Compound  Case  Method  Remark  ¹⁷O isotropic hyperfine coupling constant [MHz]  Smallest-magnitude principal value of the ¹⁷O hyperfine tensor [MHz]  ¹⁷O hyperfine tensor eigenvalue of second-largest magnitude [MHz]  Largest-magnitude principal value of the ¹⁷O hyperfine tensor [MHz]
amorphous In-Ga-Zn oxide (In:Ga:Zn = 2:1:1)  O atom (neighbours Zn at 2.00 Å (which has 4 O), Zn at 2.04 Å (4 O), In at 2.07 Å (4 O), In at 2.43 Å (5 O); 3.27 Å from the defect) at an O vacancy (charge +1; the missing O was bonded to 2 In and 2 Zn; nearest metals In at 2.1 Å, Zn at 2.2 Å, In at 2.3 Å, Zn at 2.5 Å and Zn at 3.5 Å)  LAK on r2SCAN geometries  not checked against measurements; a learned potential made the glass; it may ionize in a larger cell; this form is never the stable one in HSE06  -47.3  -35.6  -35.7  -70.6
amorphous InGaZnO4 (cooled at 3 K/ps)  O atom (neighbours Zn at 1.91 Å (which has 4 O), Zn at 1.93 Å (4 O), In at 2.12 Å (5 O); H at 2.28 Å; 2.28 Å from the defect) at interstitial H (charge 0; as H on metal; nearest metals Zn at 1.7 Å, In at 2.4 Å, Ga at 2.5 Å, Ga at 2.6 Å and In at 3.0 Å)  LAK on r2SCAN geometries  a learned potential made the glass; this form is never the stable one in HSE06  -50.0  -18.0  -18.0  -113
a-In–Ga–Zn–O with cation ratio In:Ga:Zn = 1:2:1  O atom (neighbours Ga at 1.86 Å (which has 4 O), Ga at 1.94 Å (5 O), Zn at 1.96 Å (4 O); 3.16 Å from the defect) at an O vacancy (charge +1; the missing O was bonded to 3 Ga; nearest metals Ga at 1.7 Å, Ga at 1.9 Å, Ga at 2.6 Å, Ga at 3.4 Å and Zn at 3.4 Å)  DFT-r2SCAN  not checked against measurements; a learned potential made the glass; this form is never the stable one in HSE06  -35.4  -23.2  -23.3  -59.7
a-In–Ga–Zn–O with cation ratio In:Ga:Zn = 2:1:2  O atom (neighbours Ga at 1.86 Å (which has 4 O), Zn at 1.94 Å (3 O), Zn at 2.05 Å (4 O), Zn at 2.06 Å (4 O); 2.91 Å from the defect) at an O vacancy (charge +1; the missing O was bonded to 2 In and 2 Zn; nearest metals Zn at 1.8 Å, Zn at 1.9 Å, In at 2.2 Å, In at 2.6 Å and Ga at 3.3 Å)  HSE06 on r2SCAN geometries  not checked against measurements; a learned potential made the glass; it may ionize in a larger cell; this form is never the stable one in HSE06  -63.6  -54.7  -55.0  -81.0
amorphous In-Ga mixed oxide with a molar In-to-Ga ratio of 1:1  O atom (neighbours Ga at 1.88 Å (which has 4 O), In at 2.22 Å (5 O), In at 2.23 Å (6 O), In at 2.37 Å (6 O); 3.46 Å from the defect) at an O vacancy (charge +1; the missing O was bonded to 2 In and 1 Ga; nearest metals In at 1.9 Å, In at 2.0 Å, Ga at 2.3 Å, Ga at 3.6 Å and Ga at 3.6 Å)  HSE06 on r2SCAN geometries  not checked against measurements; a learned potential made the glass; this form is never the stable one in HSE06  -46.7  -38.5  -38.6  -63.0
am-Ga<sub>2</sub>O<sub>3</sub>  O atom (neighbours Ga at 1.85 Å (which has 4 O), Ga at 1.92 Å (3 O), Ga at 1.92 Å (5 O); 3.23 Å from the defect) at an O vacancy (charge +1; the missing O was bonded to 2 Ga; nearest metals Ga at 1.7 Å, Ga at 1.9 Å, Ga at 3.0 Å, Ga at 3.5 Å and Ga at 3.6 Å)  LAK on r2SCAN geometries  not checked against measurements; a learned potential made the glass; this form is never the stable one in HSE06  -68.5  -56.8  -56.9  -91.8
a-In–Ga–Zn–O with cation ratio In:Ga:Zn = 1:3:6  O atom (neighbours Ga at 1.82 Å (which has 3 O), Zn at 1.88 Å (3 O), Zn at 1.90 Å (4 O); 2.79 Å from the defect) at an O vacancy (charge +1; the missing O was bonded to 2 Ga and 1 Zn; nearest metals Ga at 1.7 Å, Ga at 1.7 Å, Zn at 2.0 Å, Zn at 3.1 Å and Zn at 3.5 Å)  HSE06 on r2SCAN geometries  not checked against measurements; a learned potential made the glass; this form is never the stable one in HSE06  -67.4  -57.1  -57.6  -87.6
amorphous Ga-Zn oxide (Ga:Zn = 1:2)  O atom (neighbours Ga at 1.82 Å (which has 3 O), Zn at 1.95 Å (5 O), Zn at 1.96 Å (4 O); 3.78 Å from the defect) at interstitial H (charge 0; as a hydroxyl; nearest metals Ga at 2.4 Å, Zn at 2.5 Å, Ga at 2.6 Å, Zn at 2.7 Å and Zn at 2.8 Å)  HSE06 on r2SCAN geometries  not checked against measurements; a learned potential made the glass; this form is never the stable one in HSE06  -73.0  -59.0  -59.0  -101